DFT results

amorphous InGaZnO4, In atom (bonded to 6 O at 2.09 to 2.25 Å), defect-free, quenched sample 3 by r²SCAN (remark: such values missed their lab check, which had only other elements; a learned potential made the glass) -> ¹¹⁵In quadrupolar coupling constant C_Q 220 MHz, η_Q 0.45